formula, space group, case, functional, remark, result, experiment
Li4AgCl5, "R-3m, no. 166", -, revPBE, -, calculated widest band gap in the vicinity of the Fermi level 3.326 eV; calculated HOMO-LUMO energy gap ΔEHL 3.326 eV, -
AsSbSTe2, -, "two-dimensional crystal, biaxial strain ε∥ = +1.5%", GGA-PBEsol, doubtful, E_vac − E_VBM 5.87 eV, -
In2GaAlN4(11-20) slab, "P3m1, no. 156", 6.7 Å thick film, DFT-LDA, -, electron affinity χ 4.78 eV, -
TiTaAl4, "Amm2, no. 38", "neutral titanium-site vacancy, supercell size: 36 atoms", GGA-PBE, -, density of electronic states g(E) within roughly 0.4 eV on either side of the Fermi level 0.428 states/eV per atom, -
LuTaO4(0 0 1) slab, "P2/c, no. 13", 5.2 Å thick film, GGA-PBE, -, electron affinity χ 3.53 eV, -
LaNi2Si, "R-3m, no. 166", -, GGA-PBEsol, -, density of electronic states g(E) within roughly 0.2 eV on either side of the Fermi level 0.706 states/eV per atom; avg. Fermi velocity vF 4.258 10⁵ m/s, -
HfZrC2, "R-3m, no. 166", "substitutional chlorine on the carbon site, 1 out of 14", GGA-PBEsol, -, a-axis lattice constant 3.311 angstrom; unit-cell parameter c 16.21 angstrom; average bond length at the dopant site (6 nearest neighbors) 2.519 angstrom; relative change in mean atomic volume 2.804 %, -
HfTiSiGe, "Pmmm, no. 47", -, DFT-LDA, doubtful: it includes the strain energy of another functional's geometry, enthalpy of mixing ΔH_mix from the Pmmm end members Ti2SiGe and Hf2SiGe 29.74 meV atom⁻¹, -
HfSSe, "P3m1, no. 156", "two-dimensional crystal, number of layers: 3", PBE+D3(BJ), -, cleaving energy 0.43 J m⁻², -
ZnAl2S4, R3m, "sheet, 1 layer", PBE+D3(BJ), -, average nearest-neighbor distance ⟨dNN⟩ 2.270 angstrom; distance between the outermost atomic planes 9.028 angstrom; a-axis lattice constant 3.628 angstrom, -
BiSbTe3, "Immm, no. 71", "substitutional arsenic on the tellurium site (next to 4 Bi and 2 Sb), 16.7% As substitution", GGA-PBE, -, a-axis lattice constant 4.290 angstrom; lattice parameter b 6.361 angstrom; unit-cell parameter c 24.02 angstrom; average bond length at the dopant site (6 nearest neighbors) 3.121 angstrom; relative change in mean atomic volume -1.186 %, -
Sr2HfTiO6, "P4/mbm, no. 127", -, MACE-MPA-0+D3(BJ) (machine-learned potential), -, maximum zone-centre vibrational frequency of the computational cell 831.4 cm-1, -
polar orthorhombic ZrO2(1 0 0) slab, -, 10.6 Å thick film, HSE06@PBE, -, electron affinity χ 2.68 eV, ZrO2 (phase not stated): electron affinity = 2.07 eV
Sr4Sn2BiSbP4, "I4mm, no. 107", -, r²SCAN+SOC, -, calculated VBM–CBM gap 0.00 eV, -
TeSeO6, "P21/c, no. 14", -, GGA-PBEsol, -, effective mass of electrons 0.66 m_0, -
ScVB2, Pmn21, -, PET-OMAD-S (machine-learned potential), -, lowest optical phonon frequency at Γ (imaginary shown as negative) 243.7 cm-1, -
HfNbO4(1 0 0) slab, "Pmmn, no. 59", 7.1 Å thick film, PW91, -, E_vac − E_VBM 3.32 eV, -
PdNiSi4, R-3m, "(11-20) surface, 5.9 Å film", GGA-PBEsol, -, vacuum work function 5.04 eV, -
Ba2SrZr2SnO9, "P3m1, no. 156", -, GGA-PBE, -, effective mass of electrons 0.83 m_0, -
In3AlAs4(0 1 0) slab, "Cm, no. 8", 6.3 Å thick film, HSE06@PBE, -, E_vac − E_VBM 5.35 eV, -
WMoSe3Te, "P3m1, no. 156", "neutral molybdenum-site vacancy (next to 6 Se), supercell size: 36 atoms", PBE+D3(BJ), -, calculated HOMO-LUMO energy gap ΔEHL 0.000 eV, -
TaMoSe4, "C2/m, no. 12", "two-dimensional crystal, number of layers: 3", PBE+D3(BJ), -, density of electronic states g(E) within roughly 0.2 eV on either side of the Fermi level 0.578 states/eV per atom, -
CuAl2O4, "I41/amd, no. 141", "substitutional antimony on the copper site, 1 out of 4", GGA-PBE, -, density of electronic states g(E) within roughly 0.4 eV on either side of the Fermi level 0.320 states/eV per atom; spin polarization around the Fermi energy -59.92 %; total spin magnetic moment of the cell 1.617 Bohr magnetons; max. atomic spin moment ms 0.403 Bohr magnetons, -
Ba2PtAuAs2, "P-6m2, no. 187", -, SevenNet-0 (machine-learned potential), -, bulk modulus K 57 GPa, -